DFT results

Formula & System & Functional & Remark & E$_B$(W 4f7/2) (E$_F$ = 0, calibrated to one experimental line) [eV] & W 4f7/2 binding energy shift relative to the substrate peak [eV] \\
\hline
bare W(110) & surface W atom (bonded to 10 W, and to 2 C of the adsorbate; 0.1 Å above the adsorbate-free surface's top heavy atom; one of 2 alike) beside intact adsorbed benzene, coverage 0.88 per nm² & RPBE ΔSCF on r2SCAN+rVV10 geometries & its lab check passed, but had no case like this & 31.23 & -0.16 \\